Calculated properties

When monoclinic TaVMoO₈ [No. 8] (uniaxial strain ε = +1% along [001]) is calculated with PET-OMat-S (machine-learned potential), the energy difference ΔE with respect to the unstrained lattice is 0.383 meV atom⁻¹ and the applied uniaxial stress (σ > 0 for tension) is 0.840 GPa.
When trigonal Ga₂SiTe [No. 156] (under biaxial strain of -1% in the (0001) plane) is calculated with DFT (LDA), the energy difference ΔE with respect to the unstrained lattice is 2.383 meV atom⁻¹ and the ⟨σ∥⟩ (tension positive) is -1.546 GPa.